* Ag2Cu7 (Immm), (110) surface, 8.4 Å film: GAM density of states within about 0.2 eV of the Fermi level 0.284 states/eV per atom